{"compound": "diamond cubic Si", "space_group": "Fd-3m", "system": "Au on Si's site next to interstitial vanadium (V, which isn't a vacancy), charge -1, spin 3/2, about C3v symmetry, nucleus: Si with 4 Si at 2.32 to 2.43 Å and 1 V at 2.49 Å, 2.49 Å from the atom with the most spin, mean of 3 alike", "method": "DD-PBE0 on HSE06 geometries", "remark": "sensitive to the k-mesh; the isotropic part lacks core polarization", "isotropic ²⁹Si hyperfine coupling a [MHz]": 13.7, "axial ²⁹Si hyperfine coupling b (A∥ = a + 2b) [MHz]": 0.80}
{"compound": "4H-SiC", "space_group": "P63mc", "system": "As on Si's site next to B on C's site, 4H polytype, charge +1, spin 1/2, on the quasi-cubic site of C and the quasi-cubic site of Si, about C1 symmetry, nucleus: Si with 3 C at 1.88 to 1.89 Å and 1 B at 1.93 Å, 1.93 Å from the atom with the most spin", "method": "HSE06 hybrid DFT", "remark": "probably depends on the cell's size; the isotropic part lacks core polarization", "isotropic ²⁹Si hyperfine coupling a [MHz]": 18.7, "axial ²⁹Si hyperfine coupling b (A∥ = a + 2b) [MHz]": 0.33}